Computed values

[DFT (PBEsol)] MgZr2In (I4/mmm, #139): formation energy = -0.21 eV atom⁻¹
[DFT (PBEsol)] Ti4Zr2C5 (C2/m, #12), Na_{Zr}, 1 in every 6 substituted: substitution energy E_sub = 4.35 eV